Calculated properties

* IGZO (InGaZnO4) [P2/m], rhodium substituting for gallium (Rh_{Ga}), Ga and Zn ordered in rows, charge 0, spin 1, about Cs symmetry, nucleus: In with 6 O at 2.16 to 2.24 Å, 3.67 Å from the atom with the most spin: HSE06 hybrid DFT (remark: the isotropic part lacks core polarization) A(¹¹⁵In) principal value (smallest in magnitude) 1.77 MHz, principal ¹¹⁵In hyperfine coupling constant of intermediate magnitude 1.90 MHz, largest-magnitude principal value of the ¹¹⁵In hyperfine tensor 3.18 MHz
* c-indium(III) oxide, silver substituting for indium (Ag_{In}), charge -1, spin 1/2, on the In site with 6 O at a mean 2.19 Å, about C2 symmetry, nucleus: In with 6 O at 2.14 to 2.24 Å, 3.77 Å from the atom with the most spin, mean of 2 alike: HSE06 hybrid DFT (remark: the isotropic part lacks core polarization) A(¹¹⁵In) principal value (smallest in magnitude) -14.1 MHz, principal ¹¹⁵In hyperfine coupling constant of intermediate magnitude -18.5 MHz, largest-magnitude principal value of the ¹¹⁵In hyperfine tensor -18.8 MHz